Computed values

Ir10MoTa (space group C2/m) by r2SCAN -> energy of formation -0.34 eV per atom
PtS (space group P4_2/m), -0.75% (001) biaxial strain by r2SCAN -> lowest optical phonon at the zone centre (negative if imaginary) 79.65 cm⁻¹
CaBaAsF (space group P4/nmm) by LDA -> calculated smallest direct gap 1.635 eV
Nb3TiB4 (space group Pmm2) by PBEsol -> calculated band gap 0.00 eV
Li4Mg2ZnCdAs4 (space group I-42m) by PBEsol -> energy of formation -0.60 eV per atom
Zn3Hf (space group Pm-3m) by LDA -> volume 15.1 Å³ per atom
Na3AsSe4 (space group I-43m) by PBEsol (remark: doubtful: two programs disagree under PBEsol) -> Poisson's ratio (Hill average) 0.400, transverse speed of sound in a polycrystal 1.116 km/s, elastic Debye temperature 130.2 K
CdLi2SiSe2Te2 (space group Fmm2) by r2SCAN (remark: doubtful) -> mean electron mass 0.27 electron masses